DFT-HSE06 gives ZnSnN2 [Pmc21, orthorhombic] (remark: with spin-orbit coupling) an energy relative to the most stable decomposition products of 32 meV/atom.
DFT-r2SCAN gives a (001)-oriented K2CdZn2GeTe6 surface [C2/c, monoclinic] a valence band maximum below the vacuum level of 4.71 eV.
DFT-r2SCAN predicts that SnTa2O6 [Pnma, orthorhombic] has a density of 7.73 g/cc, an energy relative to the most stable decomposition products of 55 meV/atom and a cohesive energy of the solid of 6.71 eV/atom.
DFT-r2SCAN predicts that huttonite (ThSiO4) has a bulk elastic modulus of 164 GPa.
rev-vdW-DF2 predicts that C3F [R-3m] has a total magnetic moment per atom of 0.00 Bohr magnetons per atom.
DFT-r2SCAN predicts that CoRhSi4 [I41/amd, tetragonal] has a total magnetic moment per atom of 0.00 Bohr magnetons per atom.
r2SCAN+rVV10 gives PtTe6 [R-3, rhombohedral] a cell volume per atom of 28.1 Å³/atom.
DFT-r2SCAN gives Ti8N7 [P4332, cubic] a calculated E_g of 0.00 eV.
DFT-r2SCAN predicts that VMnCo4Ge2 [P4/mmm, tetragonal] has a total magnetic moment per atom of 1.00 Bohr magnetons per atom.
r2SCAN+rVV10 predicts that LiZnTiWO6 [R3] has a shear modulus G of 96 GPa and a Young modulus of 246 GPa.
rev-vdW-DF2 predicts that BaMgGe [P4/nmm, tetragonal] has a calculated E_g of 0.00 eV.
HSE06+D3 predicts that HgGeO3 [R-3, rhombohedral] has a calculated lowest direct bandgap of 1.87 eV, a density of 9.20 g/cc and an energy relative to the most stable decomposition products of 53 meV/atom.